First-principles data

[r2SCAN+rVV10] C28H14I2N4S12 (#2): transport spin polarization = 29 %